HfTaC$_2$ (space group R-3m, no. 166), dilute limit of Au doping by r2SCAN meta-GGA -> solution energy of Au on the C site 4.14 eV, solution energy of Au on the C site at saturation 4.38 eV, change in supercell volume on replacing one carbon atom with gold 16.6 Å3